First-principles data

With DFT-LDA, we obtain for HfTiSn in I4mm a volume of 19.0 Å³/atom.

Calculations on Ba₅Bi₂OS in P4/mmm with HSE06 hybrid DFT yield a volume of 37.3 Å³/atom.

With HSE06 hybrid DFT, we obtain for HgCd₃SSe₃ in Cm a mean distance from Cd to its 4 nearest neighbours of 2.632 Å.

Calculations on RbKNaBi in F4̄3m with r2SCAN meta-GGA yield a mean electron effective mass of 0.08 m_e.

With GGA-PBEsol, we obtain for Ca₂RhAgN in P4/mmm a phonon-limited resistivity at 300 K of 8.1 μΩ cm.

With HISS+SOC, we obtain for TiSiO₄ in Pnc2 a computed smallest direct gap of 5.257 eV.

Calculations on Cd₃Hg₂S₅ in R3m with PET-OMAD-S+D3(BJ) (machine-learned potential) yield a formation energy of -0.49 eV/atom.

Calculations on Ca3Ga2P4 in C2/c with r2SCAN meta-GGA (remark: without LO-TO splitting) yield a highest zone-center phonon frequency of 377 cm-1.